First-principles data

Crystal, Symmetry, Case, Theory, Fermi-level density of states [states/eV per atom], Spin polarisation of the electronic states near the Fermi level [%], Highest spin magnetic moment among all atomic sites [Bohr magnetons]
Fe2Co2PdPtMnNi, R3m, at 12 GPa, GGA-PBE, 1.267, -41.39, 2.626